Calculated properties

rev-vdW-DF2 gives a bilayer of GaSe-type Ga2SeTe (Se-Ga-Ga-Te from the bottom) on ZrSe2 sliding from AbC AbbA to AbC BccB stacking (sites lettered from the bottom, anions in capitals, strained to a common lattice) (remark: not checked against measurements; rough, as the gap is nearly or fully closed) a change in the potential step ΔV = V(vacuum above) − V(vacuum below) of -20.2 mV and a 2D switchable OOP polarization (half the absolute change in dipole moment per area) of 0.089 pC/m.
CCSD(T) with a fixed core hole on r2SCAN+rVV10 geometries predicts that an N atom (bonded to 2 H and C; N-C 1.46 Å) of gaseous ethylenediamine (free molecule) has a N 1s CLS relative to N coordinated to 3 H in an isolated NH<sub>3</sub> molecule of -0.97 eV.